First-principles data

MACE-MPA-0 (machine-learned potential) run on TaNb5N6 in #187 finished: volume = 11 Å3/atom
r2SCAN+SOC run on Y2Sc2Sn2N in #139 finished: volume = 22 Å3/atom
MACE-MPA-0 (machine-learned potential) run on Ca3Sc4O9 in R3 finished: volume = 13 Å3/atom
N12 run on BaHBr2 in #10 finished: volume = 29 Å3/atom
optB88-vdW run on Na4In2PSb in Amm2 finished: volume = 27 Å3/atom
MACE-MPA-0 (machine-learned potential) run on HfZnNiAl in P63mc finished: volume = 15 Å3/atom
SevenNet-l3i5 (machine-learned potential) run on RuCu in #51 finished: volume = 13 Å3/atom
DFT-HSE06 run on K2SrZn2S4 in #12 finished: volume = 26 Å3/atom